{"compound": "MgHgI2", "system": "(11-20) film, about 8 Å thick (on the ordered crystal's own axes), with Br for the outermost I", "method": "r2SCAN+D3(BJ)", "EA [eV]": 2.93}
{"compound": "Hg2Zn3Se4Te", "space_group": "R3m", "system": "(010) surface, 8.4 Å film", "method": "r2SCAN+D4", "EA [eV]": 4.31}
{"compound": "CaTiF6 (calcium fluorotitanate)", "space_group": "C2/m", "system": "(100) face, 12.3 Å slab", "method": "HSEsol", "EA [eV]": 4.12}
{"compound": "Hf2ZrTiS8", "space_group": "Pm", "system": "atomically thin sheet, 2-layer", "method": "vdW-DF2", "EA [eV]": 5.66}